First-principles data

Compound; Space group; Case; Method; Remark; Result
Si(100)-p(2×2) (clean, buckled dimers); -; N atom (bonded to 2 C and Si, and to Si of the surface) of intact adsorbed SiMe3(NMe2), adsorbate coverage of 0.85 per nm²; r²SCAN+rVV10; -; "bond length N-C 1.50 Å; bond length N-Si 1.86 Å; bond length N-Si (to the surface) 1.98 Å; height above the adsorbate-free surface's top heavy atom 1.6 Å"
Ir; Fm-3m; in shear on (111) along [1-10], other stresses relaxed; r2SCAN; "not checked against measurements; approximate; only a few wavevectors were tested"; "true stress at the first instability (by a soft phonon) 21.1 GPa; engineering shear strain at the first instability 11.9 %"
tungsten; Im-3m, no. 229; randomly located boron interstitial defects (B_i), 3.0 defects per 100 lattice sites; PBEsol; -; "shortest distance from B to the nearest B 2.84 Å; shortest distance from B to the nearest W 1.97 Å; shortest distance from W to the nearest W 2.49 Å"
gas-phase dissociative ionization e⁻ + Ti(NH2)(NMe2)2 → Ti(NH2)(NMe2) + NMe2⁺ + 2 e⁻; -; -; ωB97M-V//ωB97X-D3(BJ); "not checked against measurements; a structure keeps a stray imaginary mode; a ground state's spin is unsure; the ion is taken intact, though it has a lower isomer"; thermochemical threshold energy at 0 K 12.36 eV
ZnInGaO4; R3m; Hf on Ga's site; HSE06; "a further charge may be stable; this method missed its lab check"; "highest stable charge 1 e; lowest stable charge 0.00 e"
product complex for the gas-phase abstraction reaction MoF5 + H → MoF4 + HF; -; triplet spin state; ωB97X-D3(BJ); -; "Mo-F distance (bond that the reaction breaks) 2.35 Å; Mo-F Mayer bond order (bond that the reaction breaks) 0.20; H-F distance (bond that the reaction forms) 0.94 Å; H-F Mayer bond order (bond that the reaction forms) 0.91"
zinc blende SiGe; -; Y_Si, ordered phase of the alloy, minimum-energy defect configuration at each q; DD-r²SCAN; not checked against measurements; "lowest principal value of the elastic dipole (positive if it expands the crystal) (charge 0) 9.4 eV; middle principal value of the elastic dipole (positive if it expands the crystal) (charge 0) 9.7 eV; highest principal value of the elastic dipole (positive if it expands the crystal) (charge 0) 9.7 eV"
In2O3 in the amorphous phase; -; O atom (bonded to 3 In at 2.08 to 2.16 Å), melt-quench model no. 1, without defects; LAK on r²SCAN geometries; "such values missed their lab check; a learned potential made the glass"; quadrupole coupling C_Q of ¹⁷O 3.50 MHz
Sc at the (10-12)[1-210] symmetric tilt grain boundary in hcp Ru; -; 1.46 solute atoms/nm²; r2SCAN; this method missed its lab check; segregation energy from its most stable site in bulk Ru (negative if bound) (most stable site) -0.85 eV
I-covered Cu(110) at a coverage of 2.8 I atoms/nm², starting from the clean surface; -; removal of one surface atom as Cu(g), 0.72 nm² supercell; RPBE//r²SCAN+rVV10; "not checked against measurements; an upper bound"; removal energy (at the easiest site found, with any ligands taken from the surface) 3.15 eV
the gas-phase ligand exchange Ru(C2H5)Cp(CO)2 + Al(CH3)3 → Ru(CH3)Cp(CO)2 + Al(C2H5)(CH3)2; -; -; ωB97X-D3(BJ); -; "reaction entropy at 298 K and 1 bar 10.8 J/(mol K); zero-point contribution to the reaction enthalpy 0.9 kJ/mol"
antipolar Pbca phase of ZrO2 with Nd substituted on 6.25% of the cation sites and 1.56% of the O sites vacant for charge compensation; -; zero stress, one Zr30Nd2O63 special quasirandom structure (SQS); r²SCAN+rVV10; "not checked against measurements; 4f levels left out"; calculated band gap (counting any defect levels) 3.9 eV
the reaction AlH3(N(CH3)3)* → AlH2(N(CH3)3)* + H* on Al/Ni-terminated NiAl(110) precovered with 22.4 Ni per nm²; -; 0.94 nm² cell; rev-vdW-DF2; -; "Al-H distance in the transition state (breaking bond) 2.10 Å; magnitude of the transition state's imaginary frequency (rigid slab) 250 cm-1; net Bader charge on the adsorbate in the transition state 0.81 e; zero-point correction to the forward barrier -0.02 eV"
bare Rh(111); -; "surface Rh atom (bonded to 9 Rh, and to In of the adsorbate; level with the adsorbate-free surface's top heavy atom; one of 3 alike) beside reacted InMe3 (split into CH3In (on Rh) and 2 × CH3 (on Rh)), coverage 1.01 per nm²"; r²SCAN ΔSCF on r²SCAN+rVV10 geometries; "its lab check passed, but had no case like this; other products may be lower"; "core-level Rh 3d5/2 binding energy (from the Fermi level, calibrated to one measured line) 306.85 eV; core-level Rh 3d5/2 binding-energy shift (relative to the substrate's own line) -0.37 eV; initial-state part of the Rh 3d5/2 shift (relative to the substrate's own line) -0.48 eV; final-state (screening) part of the Rh 3d5/2 shift (relative to the substrate's own line) 0.11 eV"
dissociation step *Mo(C6H6)(CO) → *Mo(C6H6) + *CO on O/Mo(110) with 8.0 O atoms per nm² already on the surface; -; supercell area of 1.12 nm²; rev-vdW-DF2; "this method missed its lab check on clean surfaces' barriers; the layer rearranges into a higher form than its reference, and a lower one may exist; the barrier may be too high, as the path starts above the reactants' lowest state"; activation barrier from the adsorbed reactant 1.09 eV
oxygen vacancy in amorphous indium–gallium–zinc oxide (In:Ga:Zn atomic ratio 5:1:6); -; realization no. 2 of the 162-atom cell; HSE06 (relaxed in HSE06); "a learned potential made the glass; not checked against measurements; the RPA puts such levels lower in energy; corrected for the glass's own relaxation"; transition level below conduction band (+2/0, between each charge's most stable site) -0.31 eV
amorphous Ga-Zn oxide (Ga:Zn = 1:1); -; "Zn atom (bonded to 5 O; 3.94 Å from the defect) at an O vacancy (charge 0; the missing O was bonded to 2 Ga and 1 Zn; nearest metals Zn at 1.6 Å, Ga at 1.6 Å, Ga at 2.7 Å, Zn at 3.7 Å and Ga at 3.7 Å)"; r2SCAN; "such values missed their lab check; a learned potential made the glass"; "quadrupole coupling C_Q of ⁶⁷Zn -26.3 MHz; field-gradient asymmetry η 0.51"
methylated amorphous SiO2 (a model of SiOCH), with 2.8 Si-CH3 and 1.4 OH per nm²; -; p-toluidine adsorbed, 1.45 nm² cell, gas at 10 Pa; transition-state theory on HSE06-D3(BJ)//r²SCAN+rVV10; "not checked against measurements; one patch of a glass that a learned potential made; the slab may have a lower form"; log10 of the equilibrium fractional coverage by the intact molecule, ignoring reactions (250 °C) -3.9
polar orthorhombic (Pca21) HfO2 with La on 3.12% of the cation sites and F on 1.56% of the anion sites; -; stress-free, one quasi-random Hf31LaO63F cell, uniform polarization reversal with the polar and spacer layers swapping roles; PBEsol; not checked against measurements; "switching barrier 86.3 meV per formula unit; energy of the reversed state relative to the start, with the dopants left in place 13.9 meV per formula unit; spontaneous polarization (half the charge switched along c) 52.4 μC/cm²"
monoclinic hafnia; P21/c, no. 14; Zr_Hf–V_O complex, O site, CN = 3 (Hf), d_avg = 2.08 Å, M = 1 μB (q = +1), 0 μB (q = 0), metastable at q = 0; DD-r²SCAN + one-dimensional multiphonon theory with HSE06 coupling; "other routes probably dominate; such values missed their lab check badly, and real capture can be far faster"; direct multiphonon capture cross-section at 300 K (electron capture at charge +1) 3.2e-18 cm²
reaction Mo((CH3)3CN)2(N(CH3)2)2* → Mo((CH3)3CN)(N(CH3)2)2* + (CH3)3CN* on Si-terminated tetragonal MoSi2(112); -; -; optB88-vdW//rev-vdW-DF2; this method puts whole depositions too far uphill; reaction energy (each species adsorbed separately) -1.66 eV
amorphous InGaZnO_x (In/Ga/Zn molar ratio 3/1/1); -; "Ga atom (bonded to 5 O; 2.38 Å from the defect) at an O vacancy (charge +2; the missing O was bonded to 4 In; nearest metals In at 2.4 Å, Ga at 2.4 Å, In at 2.6 Å, In at 2.7 Å and In at 2.7 Å)"; LAK on r²SCAN geometries; "such values missed their lab check; a learned potential made the glass; the structure isn't a minimum in HSE06"; quadrupole coupling C_Q of ⁷¹Ga 10.4 MHz
reaction SiH3OC(CH3)(CHC(CH3)(O))* → SiH2OC(CH3)(CHC(CH3)(O))* + H* on Sc/Si-terminated ScSi(010) (axes c < a < b); -; -; RPBE//rev-vdW-DF2; "not checked against measurements; the program warned about an electronic state; a lower, chelated state may have been missed"; reaction energy (each species adsorbed separately) -0.21 eV
the reaction NbF3* → NbF2* + F* on Si-terminated NbSi2(10-12); -; -; harmonic transition-state theory on r²SCAN+rVV10//rev-vdW-DF2; "the same calculation in rev-vdW-DF2 missed its lab check on barriers; the surface itself rearranges; no saddle, as the path falls straight to the products"; "log10 of the forward rate constant in s⁻¹ (200 °C) 10.3; log10 of the forward rate constant in s⁻¹ (300 °C) 10.7; log10 of the forward rate constant in s⁻¹ (400 °C) 11.0; log10 of the backward rate constant in s⁻¹ (300 °C, per site at unit coverages) 8.4"
Si-terminated HfSi(210) (unit cell with b < c < a) with an adsorbed layer of CO; -; supercell area of 1.07 nm²; r²SCAN+rVV10//rev-vdW-DF2; "not checked against measurements; a forced packing, past saturation"; mean adsorption energy per adsorbate (negative if bound) (15.0 per nm²) -0.70 eV
the gas-phase dissociative electron attachment e⁻ + GeMe2Cl → GeMe2 + Cl⁻; -; -; r²SCAN-D4//ωB97X-D3(BJ); "not checked against measurements; a structure keeps a stray imaginary mode"; thermochemical threshold energy at 0 K -0.21 eV
a-Ga-Zn-O (cation ratio Ga:Zn = 1:5); -; "Zn atom (bonded to 4 O; 2.95 Å from the defect) at interstitial H (charge -1; as H on metal; nearest metals Ga at 1.6 Å, Zn at 2.0 Å, Zn at 2.8 Å, Zn at 2.9 Å and Zn at 3.1 Å)"; r2SCAN; "such values missed their lab check; a learned potential made the glass; usually not the lowest form at this charge; includes a lasting rearrangement of the glass"; "quadrupole coupling C_Q of ⁶⁷Zn -9.3 MHz; field-gradient asymmetry η 0.49"
OsSi; Pm-3m; 0.2 at.% excess Os; PBEsol + transition-state theory with r²SCAN vibrations; "the same calculation in r2SCAN missed its lab check on diffusion in compounds; a lower path may exist"; "Arrhenius activation energy at 300 °C of the net-transport (not tracer) diffusivity of whole formula units 2.96 eV; log10 of the net-transport (not tracer) diffusivity of whole formula units in cm²/s at 100 °C -45.5; log10 of the net-transport (not tracer) diffusivity of whole formula units in cm²/s at 300 °C -31.5; log10 of the net-transport (not tracer) diffusivity of whole formula units in cm²/s at 400 °C -27.6"
zinc blende boron phosphide; -; Cr_i, 1 × 10²⁰ neutral defects per cubic centimeter; r²SCAN + T-matrix and Boltzmann transport; this method missed its lab check; "lattice thermal conductivity at 200 K 283 W/(m K); lattice thermal conductivity at 400 K 133 W/(m K); lattice thermal conductivity at 600 K 96.3 W/(m K)"
the gas-phase reaction Mn(MeCp)(CO)3 + H2O → Mn(OH)(CO)3 + MeCpH; -; -; transition-state theory on CCSD(T)//PBE0-D3(BJ); "not checked against measurements; the saddle lies below the separated products; a large T1 diagnostic; the barrier from the reactants' complex may be much higher"; "log10 of the rate per molecule in s⁻¹ under 100 Pa of the co-reactant (200 °C) -21.4; log10 of the rate per molecule in s⁻¹ under 100 Pa of the co-reactant (300 °C) -17.2; log10 of the rate per molecule in s⁻¹ under 100 Pa of the co-reactant (400 °C) -14.2"
bond-breaking step that turns adsorbed Ti(CH3)Cl into adsorbed Ti(CH3) plus chlorine adatom on N/Ti-terminated TiN(100); -; -; r²SCAN+rVV10//rev-vdW-DF2; the same calculation in rev-vdW-DF2 missed its lab check; activation barrier from the adsorbed reactant 1.63 eV
amorphous Ga2O3; -; "Ga atom (with a share of the trapped electrons; neighbours O at 1.88, 1.91 and 1.95 Å; nearest metal Ga at 2.44 Å; 3.81 Å from the defect) at interstitial H (charge -1; as a hydroxyl; nearest metals Ga at 2.4 Å, Ga at 2.5 Å, Ga at 2.5 Å, Ga at 2.6 Å and Ga at 2.7 Å)"; HSE06 ΔSCF on r²SCAN geometries; "not checked against measurements; a learned potential made the glass; metals trap two of the electrons, and in HSE06 such forms are almost never as stable as charge +1; includes a lasting rearrangement of the glass; without the cell's charged background, about 0.2 eV higher per unit of positive charge"; core-level Ga 2p binding-energy shift (relative to its element's mean in the defect-free film) -0.33 eV